PBEsol predicts that the lanthanum scandium gallium nitride LaSc2Ga2N5 [R-3m, #166] has a harmonic mean of the directional hole effective masses of 0.699 m₀, a modulus of rigidity (Hill average) of 57.99 GPa, a Hill Young's modulus EH of 157.6 GPa, a second-order elastic constant C11 of 300.2 GPa and a second-order elastic constant C12 of 138.9 GPa.